Computed values

an O vacancy with added 2 H near the interface of amorphous La2O3 on amorphous SiO2, 1.8 Å into the amorphous La2O3 from interface 1 / HSE06 (remark: one site in one model; this method missed its lab check) / isotropic La-139 hyperfine coupling constant of the atom with the largest spin density, charge state +1 235.5 MHz